A neutral missing Li atom ($\mathrm{V_{Li}}$) (site 2 of 2) in Li$_3$Sb (Pm$\bar{3}$m) (periodic cell with 32 atoms) was studied in r2SCAN, where its DOS within ~0.4 eV of E$_F$ equals 0.377 states/eV per atom. S substituting for C in Hf5C2N3 (C2/m) (1 in 6) was studied in rev-vdW-DF2 (remark: doubtful: it includes the strain energy of another functional's geometry), where its energy of substitution equals 0.26 eV. Within WC, the (100) face of MoNi$_3$ (Pmmn) (8.5 Å thick film) is found to have a DOS within ~0.2 eV of E$_F$ of 0.940 states/eV per atom. HfMoN$_2$O$_2$ (C2/m) was studied in PBEsol, where its effective mass of electrons equals 0.70 m0.